hybrid DFT (HSE06) predicts that BiTiO3Cl (C2/m) has a theoretical least direct gap of 4.07 eV, a theoretical band gap with spin-orbit coupling of 3.44 eV and a theoretical least direct gap with spin-orbit coupling of 3.69 eV.

hybrid DFT (HSE06) predicts that Na₃Fe₂O₆ (C2) has a theoretical least direct gap of 1.88 eV.

r2SCAN+U gives K₃Ba₂PuO₆ (C2/m) a theoretical least direct gap of 1.87 eV and a theoretical band gap with spin-orbit coupling of 1.89 eV.

hybrid DFT (HSE06) gives Li₂CeBr₆ (P-31c) a theoretical least direct gap of 2.64 eV, a theoretical band gap with spin-orbit coupling of 2.41 eV and a theoretical least direct gap with spin-orbit coupling of 2.41 eV.

hybrid DFT (HSE06) predicts that C22H12S4 (C2/c) has a theoretical least direct gap of 2.18 eV and a theoretical band gap with spin-orbit coupling of 2.07 eV.

hybrid DFT (HSE06) gives C₂₀H₄₀Ag₂N₂O₆S₈ (P-1) a theoretical least direct gap of 4.38 eV and a theoretical band gap with spin-orbit coupling of 4.34 eV.

hybrid DFT (HSE06) gives C₁₉H₁₀O₃ (P-1) a theoretical least direct gap of 2.58 eV and a theoretical band gap with spin-orbit coupling of 2.55 eV.

hybrid DFT (HSE06) gives HgCdTe₂ (Pbcn) a theoretical least direct gap of 1.50 eV, a theoretical band gap with spin-orbit coupling of 1.24 eV and a theoretical least direct gap with spin-orbit coupling of 1.24 eV.

hybrid DFT (HSE06) predicts that Cu₃PdBr₈ (C2/m) has a theoretical least direct gap of 1.91 eV.

hybrid DFT (HSE06) gives Mg₃TcH₇ (P6₃/mmc) a theoretical least direct gap of 3.83 eV and a theoretical band gap with spin-orbit coupling of 3.78 eV.

hybrid DFT (HSE06) gives CsRb4P4 (C2/m) a theoretical least direct gap of 0.91 eV.

hybrid DFT (HSE06) predicts that KNaTe (Pnma) has a theoretical least direct gap of 2.89 eV, a theoretical band gap with spin-orbit coupling of 2.67 eV and a theoretical least direct gap with spin-orbit coupling of 2.67 eV.

hybrid DFT (HSE06) predicts that CsInAl₂Br₈ (R-3) has a theoretical least direct gap of 4.45 eV and a theoretical band gap with spin-orbit coupling of 4.37 eV.

DFT (r2SCAN) gives Na₂NpPuN₄ (P2/m) a theoretical least direct gap of 0.50 eV and a theoretical band gap with spin-orbit coupling of 0.21 eV.

hybrid DFT (HSE06) gives FeMoO4F (P4/nmm) a theoretical least direct gap of 3.30 eV.

hybrid DFT (HSE06) gives Li₂CuF₆ (Pnnm) a theoretical least direct gap of 2.19 eV.